Crystal, Space group, Method, Result
tetragonal Y2MgRh, No. 123, r2SCAN meta-GGA, shortest Y–Rh distance 2.97 Å; shortest Y–Mg distance 3.37 Å
monoclinic Ca3NiPd, No. 11, r2SCAN meta-GGA, reflectance at 450 nm 46 %; reflectance at 550 nm 55 %; reflectance at 633 nm 60 %; reflectance at 650 nm 61 %
tetragonal La3Cu4Sb4O2, No. 139, r2SCAN meta-GGA, interband ε_2 at 0.5 eV 13; interband ε_2 at 0.75 eV 24; interband ε_2 at 1 eV 13; interband ε_2 at 1.25 eV 5.7; interband ε_2 at 1.5 eV 9.3; interband ε_2 at 2 eV 14
monoclinic K2Na2OsO6, No. 12, r²SCAN shifted to the HSE06 gap, refractive index at 3° from [001] at a wavelength of 589 nm 2.29; refractive index at 589 nm nearly parallel to a* 2.32; index of refraction along b at a wavelength of 589 nm 2.39